| compound | space group | case | functional | remark | calculated band gap [eV] | measured |
|---|---|---|---|---|---|---|
| SnZnAs2 | I-42d, No. 122 | in the unit cell of ZnSnSb2 | PBEsol | - | 0.0 | unstrained SnZnAs2 (sphalerite): band gap 0.7 eV (298 K, high-temperature form, approximate) |
| ordered MoSSe0.5Te0.5 | P3m1, No. 156 | - | PBE+D3(BJ) | - | 0.3 | - |
| ordered Hf0.8Ti0.2N | I4/mmm, No. 139 | +0.5% isotropic strain within the (001) plane | r²SCAN | - | 0.0 | - |
| ordered ZrGe0.5Si0.5O4 | I-4, No. 82 | -1% [100] uniaxial strain | LDA | - | 4.1 | - |
| Al2GaP3 | Cm, No. 8 | - | HSE06@PBE | - | 2.3 | - |
| Ge3N4 | P31c, No. 159 | - | mBJ | - | 3.8 | - |
| Ni3CoGe2Si2 | Pm, No. 6 | +4.5% isotropic strain within the (001) plane | PBE+rVV10L | - | 0.0 | - |
| 1T-HfSe2 | - | +1% equibiaxial strain in (0001), other strain components zero | GW (G0W0@PBE) | - | 0.9 | unstrained HfSe2 (CdI2 type, P-3m1): band gap 1.13 eV (indirect, optical absorption) |
| ordered InSe0.75S0.25 | P3m1, No. 156 | - | HSE06 | - | 1.0 | - |
| MoTaHfC3 | C2/c, No. 15 | +1% [010] uniaxial strain | PBE | - | 0.0 | - |
| MgCoO2 | Cm | +1% biaxial strain in the (100) plane | PBE | doubtful | 0.6 | - |
| CsH2PO4 | P21, No. 4 | - | HSE06@PBE | - | 6.9 | - |
| BN | Fmm2, No. 42 | -1.2% isotropic strain within the (010) plane | GW (G0W0@PBE) | - | 5.0 | unstrained BN (hexagonal, P63/mmc): band gap 6.4 eV (approximate) |
| ordered AlP0.25As0.25Sb0.5 | Ama2, No. 40 | - | r²SCAN | - | 1.2 | - |
| ordered AlTe0.5Se0.25S0.25 | P3m1, No. 156 | in the unit cell of Ga4Te2SeS | PBEsol0 | - | 2.0 | - |
| MoSeTe | P3m1, No. 156 | ordered P3m1 structure with 14% unlike-atom pairs | PBE+D2 | doubtful: the gap is so narrow that the bands may be crossed or inverted | 0.1 | - |